Rh7V (Fm-3m, no. 225)
functional: PBEsol
remark: without LO-TO splitting
highest optical phonon frequency at Γ: 265 1/cm

AlGa3N2P2 (Amm2, no. 38)
functional: HSE06
remark: doubtful: it includes the strain energy of another functional's geometry
E_f: -0.42 eV per atom

Ca4TeSI2 (P2/m)
functional: r2SCAN
E_f: -1.71 eV per atom

As2BaRh2 (I4/mmm, no. 139), in the BaRh2P2 lattice
functional: HSE06
lowest optical phonon frequency at Γ (imaginary shown as negative): 100.4 1/cm

Al3GaP2Sb2 (R3m, no. 160), shear strain of +1.2% between the [11-20] and [1-100] directions
functional: PET-MAD-S 1.6 (machine-learned potential)
remark: without LO-TO splitting
highest optical phonon frequency at Γ: 433 1/cm

Ti4TaCo5 (P4/mmm)
functional: r2SCAN
density of electronic states g(E) within roughly 0.2 eV on either side of the Fermi level: 0.692 states/eV per atom
spin polarization near the Fermi level: 36.58 %
largest local magnetic moment (spin contribution): 1.269 Bohr magnetons

Mg5SSe4 (R3m, no. 160)
functional: r2SCAN
remark: without LO-TO splitting
highest optical phonon frequency at Γ: 377 1/cm

Cd4S3SeTe2Zn2 (C2, no. 5)
functional: Stillinger-Weber (force field)
lowest optical phonon frequency at Γ (imaginary shown as negative): 74.76 1/cm

La6N4OS (C2/m, no. 12)
functional: r2SCAN-L
density of electronic states g(E) within roughly 0.4 eV on either side of the Fermi level: 0.265 states/eV per atom

IrMoNbTi (F-43m, no. 216)
functional: PBEsol
E_f: -0.35 eV per atom

MoPt2-type Pt2W, external pressure of 4 GPa
functional: EAM (force field)
remark: without LO-TO splitting
highest optical phonon frequency at Γ: 141 1/cm

CGeSn6 (P3m1, no. 156), +1.2% biaxial strain parallel to (0001)
functional: PBEsol
lowest optical phonon frequency at Γ (imaginary shown as negative): 24.13 1/cm

AsIn2Sb (Pmm2, no. 25)
functional: PBEsol
lowest optical phonon frequency at Γ (imaginary shown as negative): 32.98 1/cm
direction-averaged lattice contribution to the thermal conductivity at room temperature: 8.022 W/(m K)
Tr(κL)/3 at room temperature with zero isotopic mass variance: 8.041 W/(m K)

CoLaNiP2 (I-4m2, no. 119), +2% biaxial strain parallel to (001)
functional: r2SCAN
cell volume per atom: 16.3 A^3/atom

ORb2Se2Zn2 (C2/m, no. 12)
functional: HSE06
E_f: -1.21 eV per atom

FH2K3 (Immm, no. 71), external pressure of 4.5 GPa
functional: PBEsol
static dielectric constant: 5.5